DFT results

crystal	symmetry	case	functional	remark	result
In<sub>2</sub>Ga<sub>3</sub>P<sub>4</sub>As	Cm	-	HSE06	-	theoretical largest E<sub>g</sub> near the Fermi energy 1.635 eV; theoretical E<sub>LUMO</sub> − E<sub>HOMO</sub> 1.635 eV
InGaAl3Sb5	Imm2	neutral In-on-Al antisite defect (site 3 of 3), 50-atom cell	LDA	-	theoretical largest E<sub>g</sub> near the Fermi energy 0.480 eV; theoretical E<sub>LUMO</sub> − E<sub>HOMO</sub> 0.480 eV
intermetallic Au<sub>5</sub>Ag<sub>4</sub>Zn	P4/mmm	-	SevenNet-0 (machine-learned potential)	-	volume per atom 17.7 Å^3/atom
Hf<sub>3</sub>NbCN<sub>2</sub>	Imm2	(0 1 0) facet, 11.3 Å film	PBEsol	-	WF 3.24 eV
intermetallic Fe<sub>2</sub>PdNi<sub>6</sub>	C2/m	(0 0 1) facet, 14.3 Å film	HSE06	-	theoretical band gap E<sub>g</sub> 0.00 eV
intermetallic Ta<sub>3</sub>Ir	Pm-3n	Pt<sub>Ir</sub> defect, 1 in 8	PBEsol	doubtful	substitution energy E<sub>sub</sub> 0.06 eV
Ge<sub>2</sub>SnCl<sub>7</sub>F	Cm	-	HSE06	doubtful: it includes the strain energy of another functional's geometry	formation energy per atom -1.01 eV/atom
intermetallic ScPdNiGa	F-43m	(1 1 0) facet, 6.5 Å film	r2SCAN	-	surface energy per unit area 1.36 J m⁻²
titanium rhodium silicide Ti<sub>2</sub>RhSi<sub>2</sub>	P4/mbm	As<sub>Si</sub> defect, 1 in 12	AM05	-	N(E) within ~0.4 eV of E<sub>F</sub> 0.571 states/eV per atom
Ag5Pb2O6	P-31m	-	PBEsol	-	N(E) within ~0.4 eV of E<sub>F</sub> 0.118 states/eV per atom
Pb<sub>6</sub>Se<sub>5</sub>Te	P-3m1	-	r2SCAN	doubtful	direction-averaged hole mass m<sub>h</sub> (harmonic mean) 0.141 m0
calcium bismuth titanium oxide CaBi<sub>2</sub>TiO<sub>6</sub>	R3	Hf<sub>Bi</sub> defect (3-fold site), 1 in 6	r2SCAN	doubtful: two programs disagree under PBEsol	substitution energy E<sub>sub</sub> -5.55 eV
ordered Ga<sub>2</sub>Se<sub>1.5</sub>Te<sub>1.5</sub>	Cm	neutral Se<sub>Te</sub> defect (site 2 of 3), 30-atom cell, from the pure elements	HSE06	doubtful: it includes the strain energy of another functional's geometry	energy of formation -0.44 eV
Nb5Au2	I4/mmm	-	optB88-vdW	-	N(E) within ~0.4 eV of E<sub>F</sub> 0.924 states/eV per atom
InGa<sub>3</sub>PAs<sub>3</sub>	R3m	neutral P<sub>Ga</sub> defect (site 2 of 3), 32-atom cell	HSE06	-	theoretical E<sub>LUMO</sub> − E<sub>HOMO</sub> 0.000 eV
L12 TaRh3	Pm-3m	Pb substituting for Ta, 1 in 8	r2SCAN+rVV10	-	substitution energy E<sub>sub</sub> 2.46 eV